Compound & Symmetry & System & Method & Remark & Atomic volume [Å³ per atom] \\
\hline
AuAg6 & R-3m & at 10 GPa & PET-MAD-S 1.6 (machine-learned potential) & - & 16.1 \\
Pt5Cu & P-62m & - & SevenNet-l3i5 (machine-learned potential) & - & 15.2 \\
Fe₂Mn₃Pt & #164 & (0001)-plane biaxial strain: -1.2% & GGA-PBEsol & - & 11.9 \\
Fe₄CoNi₂ & #42 & - & PET-OMat-S (machine-learned potential) & - & 11.3 \\
VFeGaC & #164 & - & LDA & - & 10.7 \\
Au₂Co₂TeO₆ & #12 & - & r²SCAN & - & 13.9 \\
LaLuAl₂O₆ & #164 & at 5 GPa & r²SCAN & - & 12.0 \\
USbBi & #129 & (100)-plane biaxial strain: +3.6% & r²SCAN & doubtful: the cells may be in different spin or electronic states, so their differences needn't come from the stated change & 30.7 \\
Ta₂SnS₆ & #1 & P1-type ordering & r2SCAN+D3(BJ) & - & 22.3 \\
Ta₇Mo & #166 & - & GGA-PBEsol & - & 17.3 \\
ordered RuGe₀.₅Si₀.₅ & #4 & (010)-plane biaxial strain: +1.2% & r2SCAN+rVV10 & - & 13.8 \\
C4H6O2 & P21/c & - & PET-OMAD-S+D3(BJ) (machine-learned potential) & - & 8.8 \\
NaBiTi₂O₆ & #146 & - & PET-OMAD-S (machine-learned potential) & - & 11.6 \\
ZrPd₅Ga & #123 & uniaxially strained by -2% along [001] & GGA-PBEsol & - & 15.7 \\
ZnGa₂SiO₆ & #187 & at 8 GPa & rev-vdW-DF2 & - & 10.0 \\
Nb₂Mo₅ & #139 & uniaxially strained by -1.6% along [110] & r²SCAN & - & 16.2 \\